First-principles data

[r2SCAN] MgLaSn (P6_3/mmc, no. 194), point defect Mg_Sn[0], 36-atom cell: density of states within about 0.4 eV of the Fermi level = 0.525 states/eV per atom
[HLE16] lutetium pyrogermanate(110) slab (C2/m, no. 12), 16.1 Å film: electron affinity = 3.5 eV